DFT results

When Si: silicon with 2 Pd and 1 H added, in charge state +1, structure 0c51c2 is calculated with PBEsol, the E − E_start is -0.77 eV.
We ran PBEsol on AlN: AlN with 2 Ge added, and 2 Al and 1 N removed, in charge state +1, structure 4f26b8 and found that its E − E_start is -1.28 eV.
We ran PBEsol on HfO2: monoclinic HfO2 with 2 C and 1 N added, and 1 O removed, in charge state +1, structure a4d70b and found that its E − E_start is -1.58 eV.
We ran PBEsol on SiC: 4H-SiC with 1 N and 1 H added, structure 77da3e and found that its E − E_start is -0.27 eV.